Calculated properties

Al on In's site in wurtzite InN [P63mc] was studied in DD-RSH-CAM, where its Al–N nearest-neighbour bond length for charge 0 equals 1.93 Å and its Δr(Al) from the lattice site, q = 0 equals 0.01 Å.

An Al interstitial defect in beta-Si3N4 [P6_3/m, no. 176] was studied in HSE06 (remark: the guest may have taken a host atom's site), where its Al–N nearest-neighbour bond length for charge 0 equals 1.76 Å and its Al–N nearest-neighbour bond length for charge -1 equals 1.78 Å.